First-principles data

Compound, Symmetry, Method, Largest local d moment surviving at long times in the paramagnet [μ_B], Largest instantaneous d-electron local moment [μ_B], m*/m_band
NiSe₂, "P6₃mc, hexagonal", PBEsol+DMFT, 0.063, 1.002, 1.101
V₂Fe₃Co, "P6₃/mmc, hexagonal", PBEsol+DMFT, 0.480, 1.945, 1.562